First-principles data

GaMn$_{5}$B$_{2}$ (space group No. 140), (001) slab
functional: r²SCAN
work function Φ: 4.31 eV

WSi3 (space group Cmcm), (010) surface
functional: r²SCAN
work function Φ: 5.26 eV

TaRh2Pt (space group P4/mmm), (110) surface
functional: r²SCAN
work function Φ: 4.18 eV

Ni$_{2}$La$_{2}$Se (space group No. 166), (01$\bar{1}$8) slab
functional: r²SCAN
work function Φ: 3.17 eV

Ag2SeS (space group I-42d), (100) surface
functional: r²SCAN
work function Φ: 5.64 eV

TaSc$_{2}$N$_{3}$ (space group No. 62), (203) slab
functional: r²SCAN
work function Φ: 2.12 eV

AlW$_{3}$ (space group No. 123), (102) slab
functional: r²SCAN
work function Φ: 4.71 eV

Mo2N (space group I41/amd), (100) surface
functional: r²SCAN
work function Φ: 3.96 eV
lab value: Mo2N (phase not stated): work function 5.33 eV